Simulation summary

GGA-PBEsol gives a (001)-cut slab of Ru (with a thickness of about 10 Å) a near-Fermi-level density of states (DOS, window half-width ≈ 0.2 eV) of 1.536 states/eV per atom. DFT-LDA predicts that the (10-10) face of trigonal vanadium molybdenum nitride (VMoN2) (No. 164) (7.3-Å-thick slab) has a near-Fermi-level density of states (DOS, window half-width ≈ 0.2 eV) of 0.625 states/eV per atom. GGA-PBE gives the (0001) surface of η-TiNi3 (P63/mmc) (10.4 Å film) (remark: doubtful) a near-Fermi-level density of states (DOS, window half-width ≈ 0.2 eV) of 0.525 states/eV per atom. GGA-PBE predicts that the (10-10) face of trigonal manganese niobium phosphide (MnNbP2) (No. 164) (5.7-Å-thick slab) has a near-Fermi-level density of states (DOS, window half-width ≈ 0.2 eV) of 0.633 states/eV per atom, a spin polarization near E_F of -22.35 % and a max. atomic spin moment m_s of 2.920 μB.